Within PBE, Ga7AlN8 [Cm] (-1% uniaxial strain along [010]) is found to have a first-shell N bond distance (max.) of 1.979 angstrom and an average strain perpendicular to the loading direction of 0.231 %. Ta3Mo2CrN6 [C2/m] (-1.5% biaxial strain in the (001) plane) was studied in PBE, where its first-shell N bond distance (max.) equals 2.260 angstrom and its strain along the (001) plane normal equals 0.752 %. Sc2AlN3 [Immm] (-3% biaxial strain in the (001) plane) was studied in r2SCAN, where its first-shell N bond distance (max.) equals 2.249 angstrom and its strain along the (001) plane normal equals 1.441 %. C3 N1 Ta2 W2 [Fmm2, orthorhombic] was studied in PBE, where its first-shell N bond distance (max.) equals 2.234 angstrom.